Simulation summary

[RPBE//rev-vdW-DF2] SiH₃SiH₂ coadsorbed with acac on Mo(110) (acac preadsorbed at 2.3 nm⁻²), 1.75 nm² cell, acac: acetylacetonate (remark: the same calculation in rev-vdW-DF2 missed its lab check on clean surfaces; an adsorbed state may be short-lived; the layer has a lower arrangement that the search missed; the clean surface's cell may differ in width): change in adsorption energy from the clean surface (positive if weaker) = 0.72 eV
[PBEsol ΔSCF on r²SCAN+rVV10 geometries] hydroxylated m-HfO₂(1̄11) slab with 2.3 singly coordinated and 2.3 bridge-bonded OH groups per nm² of surface, Cl atom (in C2H6ClSi; bonded to Si, and to Hf of the surface) of reacted SiMe2Cl2 (split into C2H6ClSi (on Hf and O) and Cl (on Hf)), at a coverage of 0.76/nm² (remark: not checked against measurements; other products may be lower): core-level Cl 2p3/2 binding-energy shift (relative to Cl bonded to Si in gaseous SiMe2Cl2) = -1.05 eV
[PBEsol] CuI (F4̄3m), under [110] uniaxial tensile stress: true tensile stress (at 1% tensile strain) = 0.45 GPa, true tensile stress (at 2.5% tensile strain) = 1.15 GPa, true tensile stress (at 5% tensile strain) = 2.25 GPa, true tensile stress (at 7.5% tensile strain) = 3.23 GPa, true tensile stress (at 10% tensile strain) = 4.08 GPa, true tensile stress (at 12.5% tensile strain) = 4.76 GPa
[HSE06 on r²SCAN geometries] MgZnO₂:Mo (space group Pmc2₁) with Mo substituting 12.5% of Mg, [Mo_Mg] = 2.6×10²¹ cm⁻³, ordered alloy, periodic array of neutral dopants, at the undoped r2SCAN lattice, site symmetry 1, no spin-orbit coupling (remark: not checked against measurements; the host is distorted throughout the cell; another form is close in energy, and other methods may prefer it; the conduction band edge is ill-defined): shift on doping of the lowest level into which the conduction band edge splits (minority spin) = -1.451 eV, spectral weight of the lowest level into which the conduction band edge splits (minority spin) = 45 %, shift on doping of the second-lowest level into which the conduction band edge splits (minority spin) = 0.881 eV, spectral weight of the second-lowest level into which the conduction band edge splits (minority spin) = 44 %
[ωB97X-D3(BJ)] gaseous MgCp(vinyl)⁻, doublet, anion of: (cyclopentadienyl)(vinyl)magnesium (remark: the ion is at best metastable): shortest Mg-C distance (center to ligand) = 2.147 Å, longest Mg-C distance (center to ligand) = 2.461 Å, C-Mg-Cp angle = 125 degrees
[r2SCAN] amorphous ternary oxide containing gallium and zinc in a mole ratio of 1 to 1, O atom (bonded to 2 Ga and 1 Zn; 3.98 Å from the defect) at an O vacancy holding one H (charge +1; as H on metal; the missing O was bonded to 2 Ga and 1 Zn; nearest metals Ga at 1.8 Å, Zn at 2.0 Å, Ga at 3.1 Å, Ga at 3.5 Å and Zn at 3.6 Å) (remark: not checked against measurements; a learned potential made the glass; without the cell's charged background, about 0.2 eV higher per unit of positive charge; with the core hole its sign may differ): initial-state O 1s binding-energy shift (relative to its element's mean in the defect-free film) = 0.01 eV, initial-state O 1s binding-energy shift (relative to the same atom without the defect) = 0.02 eV
[r²SCAN+rVV10//rev-vdW-DF2] the reaction CHCC* → CCC* + H* on Al/Cu-terminated θ-CuAl2(101) (remark: not checked against measurements; the surface itself rearranges): reaction energy (each species adsorbed separately) = 0.61 eV
[r²SCAN ΔSCF on r²SCAN+rVV10 geometries] Si(100)-(2×1) with every dimer capped by one OH and one H, the OH groups aligned on one side of the row, S atom (in O2S; bonded to 2 O) of reacted SO2 (inserted into a surface Si-Si bond), at a coverage of 0.85/nm² (remark: not checked against measurements; the surface is metastable, as it has a lower form; other products may be lower; less sure, as electrons probably drifted into a level that the hole pulls down): core-level S 2p3/2 binding-energy shift (relative to S bonded to 2 O in gaseous SO2) = -5.42 eV, final-state (screening) part of the S 2p3/2 shift (relative to S bonded to 2 O in gaseous SO2) = -3.10 eV
[HISS] Ge dangling bond backed by two Ge atoms and one Si atom near the interface of SiO₂ on Si₀.₂₅Ge₀.₇₅(001) at its own lattice constant, 0.5 Å into the Si0.25Ge0.75 from interface 2, total charge 0, reaction: Ge-H + HF → Ge-F + H2 (remark: one path at one site in one model; the products have a lower arrangement; not checked against measurements): energy of the final state relative to the neutral passivated site alone and HF in the gas = 0.58 eV
[r²SCAN-D4//ωB97X-D3(BJ)] reaction of BCl(NH₂)₂ with NH₃ to form B(NH₂)₃ and HCl in the gas phase (remark: the same calculation in ωB97M-V missed its lab check on activation energies): activation enthalpy at 298 K (from separated reactants, singlet path) = 35.2 kJ/mol
[ωB97M-V/SMD//B3LYP-D4] first transition state in the aqueous oxidation of the Si-Si bond of SiH(OH)2-SiH3 (a cluster model of silicon) by H2O2 with NH3, 3 further explicit waters, etchant at 1 mol/L, its parts already together, multistep oxidation; at this point: Si-O forms: Si-Si Wiberg bond order (bond to the leaving group) = 0.91, intrinsic atomic orbital charge on the central Si = 1.24 e, intrinsic atomic orbital charge on the leaving Si = 0.29 e, Si-O Wiberg bond order (forming bond) = 0.18
[HSE06 on r²SCAN geometries] amorphous ternary oxide containing indium and zinc in a mole ratio of 1 to 3, Zn atom (bonded to 4 O; 3.94 Å from the defect) at an O vacancy (charge +2; the missing O was bonded to 1 In and 3 Zn; nearest metals Zn at 2.4 Å, In at 2.4 Å, Zn at 2.5 Å, Zn at 2.7 Å and Zn at 2.9 Å) (remark: such values missed their lab check; a learned potential made the glass; the sign means little, as η is near 1): quadrupole coupling C_Q of ⁶⁷Zn = -23.2 MHz